Computed values

[DFT (r2SCAN)] Gd-In compound Gd2In in P63/mmc: average DOS within approximately ±0.2 eV of the Fermi level = 0.920 states/eV per atom, spin polarization around the Fermi energy = 41.06 %, highest spin magnetic moment among all atomic sites = 7.667 μ_B
[TASK] magnesium lanthanum nitride MgLa2N2 in Fmmm: average DOS within approximately ±0.4 eV of the Fermi level = 0.275 states/eV per atom
[rVV10] tin tungsten sulfide SnWS4 in P1: average DOS within approximately ±0.4 eV of the Fermi level = 0.387 states/eV per atom
[PET-MAD-S 1.6+D3(BJ) (machine-learned potential)] tetragonal PbTiO3 in P4mm, +2% biaxial strain in the (110) plane (remark: doubtful: it relaxed to a cell whose proportions differ from the given one's by over 8%): strain energy per atom = 5.841 meV atom⁻¹, mean in-plane stress σ_∥ (positive = tensile) = 3.600 GPa